Calculated properties

crystal & symmetry & case & theory & remark & result & experimental value \\
\hline
TiSi & Pnma & (110) surface, outer planes as cut: Ti/Ti/Si/Si at depths of 0.0/0.5/0.9/1.2 Å, axes: 6.5 × 3.6 × 5.0 Å & rev-vdW-DF2 & not checked against measurements & vacuum work function 3.67 eV & - \\
Si0.5Ge0.5(100)-(2×1), with one H on each dimer atom & - & reaction Si-H* + Ti(OiPr)4 → Si-Ti(OiPr)3* + iPrOH (ligand exchange on a hydrogen-ended surface), 1.22 nm² cell & r²SCAN+rVV10 & one random arrangement of the alloy & zero-point energy correction to the adsorption energy before reaction 0.00 eV; change in zero-point energy from the separated reactants to the separated products 0.09 eV & - \\
clean Si(001)-2×1, strained by −3.0% in its plane & - & reaction Sb (adatom) + Si (top layer) → Sb (top layer) + Si (adatom) (incorporation of an adatom), periodic cell with a 2.22 nm² cross section & r²SCAN+rVV10 & - & mean length of the Sb atom's bonds to the host (as an adatom) 2.61 Å; mean length of the Sb atom's bonds to the host (in the top layer) 2.61 Å & - \\
RuO(cymene) adsorbed on Ru(0001) & - & cymene: p-cymene & RPBE//rev-vdW-DF2 & the same calculation in rev-vdW-DF2 missed its lab check & formation energy taking Ru(s), CH$_{4}$(g), H$_{2}$O(g) and H$_{2}$(g) as the reference states 10.71 eV & - \\
amorphous oxide with a metal composition of In:Ga:Zn = 1:3:2 & - & O atom (bonded to 3 Ga; 3.74 Å from the defect) at interstitial H (charge -1; as a hydroxyl; nearest metals Ga at 2.4 Å, Zn at 2.6 Å, In at 3.0 Å, Ga at 3.1 Å and Zn at 3.3 Å) & r2SCAN & not checked against measurements; a learned potential made the glass; metals trap two of the electrons, and in HSE06 such forms are almost never as stable as charge +1; includes a lasting rearrangement of the glass; without the cell's charged background, about 0.2 eV higher per unit of positive charge; with the core hole its sign may differ & initial-state O 1s core-level binding energy shift relative to the O average in the defect-free film 0.41 eV; initial-state O 1s core-level shift (CLS) from the same atom's binding energy in the pristine structure 0.08 eV & - \\
isolated neutral S–Ba atom pair & - & energetically most favorable electronic state identified & scalar-relativistic r²SCAN & - & ΔE from the lowest to the next-lowest electronic configuration found at R = 0.3 Å 0.32 eV; ΔE from the lowest to the next-lowest electronic configuration found at R = 0.35 Å 1 eV; ΔE from the lowest to the next-lowest electronic configuration found at R = 0.45 Å 0.18 eV; ΔE from the lowest to the next-lowest electronic configuration found at R = 0.5 Å 0.95 eV; ΔE from the lowest to the next-lowest electronic configuration found at R = 0.9 Å 0.09 eV; ΔE from the lowest to the next-lowest electronic configuration found at R = 1 Å 0.68 eV & - \\
one tungsten atom on an unsupported 1T-PtS$_{2}$ monolayer with two sulfur vacancies, one on each side, at the closest possible distance & - & - & rev-vdW-DF2 on r²SCAN+rVV10 geometries & not checked against measurements; the empty opening is metastable; a lower state that displaces an atom of the sheet isn't counted & out-of-plane migration barrier through the layer, starting at the deepest site 0.42 eV & - \\
BN* → B* + N* on Mo(321) & - & - & rev-vdW-DF2 & this method missed its lab check & E$_{a}$ from the adsorbed reactant 1.52 eV & - \\
Al(111) + 3.6 I nm⁻² (terrace) & - & etch step *AlI + *I → AlI2(g) (the Al is an adatom, and takes I from the terrace), lateral cell area of 1.10 nm² & r²SCAN+rVV10 & not checked against measurements; another form of the site takes a further ligand with no barrier; the saddle may be that of another motion & activation energy 0.02 eV & - \\
(0001) plane of low quartz (α-SiO$_{2}$) with a silanol number of 9.7 OH/nm² (all geminal) & - & ordered monolayer of the aminosilane C15H35NSi (O-H* + R-SiMe2(NMe2) → O-SiMe2R* + HNMe2, R = undecyl), coverage 3.25 molecules nm⁻², 2 per surface cell & rev-vdW-DF2 & this kind of calculation missed its lab check; such changes were mostly too negative & ΔΦ (vacuum level shift, no band bending) -1.33 eV & - \\
isolated neutral P–Ta atom pair & - & different orbitals for different spins, lowest state found & scalar-relativistic ωB97M-V & unlike r2SCAN's & net number of unpaired electrons at 1.4 Å 2 & - \\
wurtzite gallium nitride & P6$_{3}$mc & B dopant on a Ga site adjacent to the Ga self-interstitial, charge +1, atom: Ga with 1 B at 1.93 Å and 3 N at 1.93 Å, 1.9 Å from the defect & r2SCAN & - & QTAIM atomic charge of Ga in the ground state 1.43 e; Ga Bader charge variation ΔQ with respect to the perfect lattice -0.18 e & - \\
non-crystalline InGaZnO$_{4}$ & - & O atom (neighbours Ga at 1.79 Å (which has 4 O), Zn at 1.93 Å (4 O), Zn at 1.94 Å (4 O)), quenched sample no. 8, free of defects, convolved with a 1 eV broadening function, energies calibrated on the observed peak of ZnO & r²SCAN with half a core hole & not checked against measurements; a learned potential made the glass & X-ray absorption cross-section σ at O K-edge peak 1 of 2 1.27 Mb; O K-edge absorption cross section at the 2nd of 2 peaks 0.43 Mb & - \\
ZrO2 & Pca21 & Ce on Zr's site & HSE06 & - & Ce–O nearest-neighbour bond length for charge -3 2.25 Å; off-center distance of the Ce dopant, charge state -3 0.22 Å & - \\
polar orthorhombic (Pca21) ZrO2 with Y on 12.5% of the cation sites and compensating vacancies on 3.12% of the O sites, with the dopants filling adjacent cation planes in turn, normal to the polar phase's c axis & - & stress-free, Zr28Y4O62 cell & r2SCAN & the polar phase is strongly distorted & a 5.251 Å; lattice constant b 5.124 Å; unit-cell edge c 5.153 Å & - \\
the reaction Rh(acac)3(g) + 24 H2O(g) → Rh(s) + 15 CO2(g) + 69/2 H2(g) & - & acac: acetylacetonate & rev-vdW-DF2 & this method missed its lab check, putting depositions too far uphill & ΔE$_{rxn}$ (electronic) 13.03 eV; thermodynamic driving force as ΔG of reaction at 200 °C, each gas at 1 bar -6.46 eV; thermodynamic driving force as ΔG of reaction at 300 °C, each gas at 1 bar -9.20 eV; thermodynamic driving force as ΔG of reaction at 400 °C, each gas at 1 bar -12.03 eV & - \\
alpha-silicon nitride & P31c & Cr interstitial & r²SCAN with HSE06 band edges & a lower state may be missing; a further charge may be stable & lowest stable defect charge state -3 e & - \\
amorphous Ga2O3 & - & Ga atom (neighbours O at 1.85, 1.86, 1.89 and 1.89 Å; nearest metal Ga at 2.95 Å; 2.96 Å from the defect) at interstitial H (charge 0; as H on metal; nearest metals Ga at 1.8 Å, Ga at 1.9 Å, Ga at 2.4 Å, Ga at 2.9 Å and Ga at 3.0 Å) & LAK on r²SCAN geometries & a learned potential made the glass; the structure isn't a minimum in HSE06; this form is never the stable one in HSE06 & s-projected atomic spin population (PAW sphere) 0.001 electrons; p-projected spin density integrated over the atomic PAW sphere 0.002 electrons; on-site d spin population (PAW sphere) 0.003 electrons & - \\
aqueous conversion of [Co(NO3)(OH)(H2O)4] (octahedral, quartet, ligand bound by 1 O) to [Co(NO3)(OH)(H2O)2] (trigonal bipyramidal, quartet, ligand bound by 2 O) & - & balanced by liquid water; ligand, in any protonation state: nitrate & LC-ωPBE-D3(BJ)/SMD//B3LYP-D4 with no outer waters & not checked against measurements & ΔG⦵ at 25 °C -14.5 kJ/mol & - \\
gas-phase dissociative ionization e⁻ + GeH2(OMe) → GeH2 + OCH3⁺ (rearranged) + 2 e⁻ & - & - & ωB97M-V//ωB97X-D3(BJ) & not checked against measurements & thermochemical threshold E$_{th}$(0 K) 9.69 eV & - \\
Pt6/Ag(111) & - & without surface reaction & PBEsol & the same calculation in r2SCAN+rVV10 missed its lab check & energy of the heaped or upright form less the flat-lying form 1.15 eV & - \\
the gas-phase ion-pair formation e⁻ + FeBr → Fe⁺ + Br⁻ + e⁻ & - & - & CCSD(T)//ωB97X-D3(BJ) & not checked against measurements; a ground state's spin is unsure & thermochemical threshold E$_{th}$(0 K) 7.44 eV & - \\
rock salt Al0.83Sc0.17N with Gd on 8.33% of the cation sites & - & stress-free, one quasi-random Al36Sc8Gd4N48 cell & r²SCAN+rVV10 & this method missed its lab check & energy relative to the wurtzite-type (B4) structure 266.0 meV per formula unit & - \\
reactant complex of the gas-phase reaction Mo(cyclo[CH2CHCHCHCHCHCH])(CO)2 + Si(NH2)4 → MoH(cyclo[CH2CHCHCHCHCHCH])(NHSi(NH2)3)(CO)2 & - & singlet; second reactant: a molecular model of an amino group; surface modeled: silicon nitride & PW6B95-D3(BJ)//ωB97X-D3(BJ) & not checked against measurements & ΔH(298 K) relative to separated reactants -126.2 kJ/mol & - \\
the gas-phase reaction [MgI2]2 → 2 MgI2 & - & - & a collision-limit estimate on r²SCAN-D4//PBE0-D3(BJ) & not checked against measurements & common logarithm of an upper bound on the high-pressure-limit rate constant in s⁻¹ at 200 °C 1.5; common logarithm of an upper bound on the high-pressure-limit rate constant in s⁻¹ at 300 °C 4.2; common logarithm of an upper bound on the high-pressure-limit rate constant in s⁻¹ at 400 °C 6.1 & - \\
5-layer stack of WSe2 in AbA CaC BcB CaC AcA stacking & - & sites labeled bottom to top, uppercase for anions and lowercase for cations & rev-vdW-DF2 with spin-orbit coupling & not checked against measurements & E$_{VBM}$(K) − E$_{vac}$ (top side) -5.032 eV; VBM weight on layer 1 from the bottom 99 %; VBM weight on layer 2 from the bottom 1 %; VBM weight on layer 3 from the bottom 0.00 %; VBM weight on layer 4 from the bottom 0.00 %; VBM weight on layer 5 from the bottom 0.00 % & - \\
Sn_Mo–V_S complex in free-standing monolayer 2H-MoS$_{2}$ & - & - & rev-vdW-DF2 & a lower bound, as the guest's own compounds aren't counted; not checked against measurements & formation enthalpy of the neutral defect, ΔH$_{f}$(q = 0), Mo-rich, Sn chemical potential set by α-Sn 5.56 eV; formation enthalpy of the neutral defect, ΔH$_{f}$(q = 0), S-rich, Sn chemical potential set by α-Sn 4.23 eV & - \\
zinc-blende boron nitride & - & Ti dopant on a B site & DD-RSH-CAM & - & Ti–N nearest-neighbour bond length for charge +1 1.79 Å; off-center distance of the Ti dopant, charge state +1 0.02 Å; Ti–N nearest-neighbour bond length for charge 0 1.83 Å; off-center distance of the Ti dopant, charge state 0 0.02 Å; Ti–N nearest-neighbour bond length for charge -1 1.88 Å; off-center distance of the Ti dopant, charge state -1 0.01 Å & - \\
copper & Fm-3m & (243) slab, stepped surface with (111) terraces, unreconstructed & RPBE on rescaled PBEsol geometries & not checked against measurements & vacuum work function 4.28 eV & Cu (fcc, Fm-3m): work function = 4.6 eV \\
gaseous WCl5(NH2) & - & name: amidopentachlorotungsten & ωB97X-D3(BJ) & - & E$_{ZPE}$ 0.922 eV & - \\
Co & P63/mmc & cleavage through a sheet of Y on Co sites in the (0001) plane, 4.78 Y per nm² or 1 per 4 primitive cells of the plane, neutral cell, cut between atomic planes 1.98 Å apart & r²SCAN+rVV10 on rescaled PBEsol geometries & not checked against measurements & relaxed W$_{sep}$ (total for the two surfaces) 2.56 J m⁻² & - \\
organosilicate glass (SiCOH) with CH3/Si = 1 (Si$_{22}$C$_{22}$O$_{33}$H$_{66}$ model) & - & reaction Si-O + HCl → Si-Cl + H-O of one molecule with one Si-O bond, at one 1.65 Å bond picked for a low product, with the attacked Si bonded to 3 O and 1 C, and the leaving O to 2 Si at an angle of 128° to the bond, with the molecule beside it, before it reacts & r²SCAN+rVV10 & the glass is a bond-switching model & distance between the attacked Si and the leaving O 1.65 Å; internuclear distance r between the attacked silicon and the chlorine of the attacking molecule 4.25 Å; separation of the migrating hydrogen from the molecule-derived chlorine 1.29 Å; d(O_leaving–H_transferred) 4.86 Å & - \\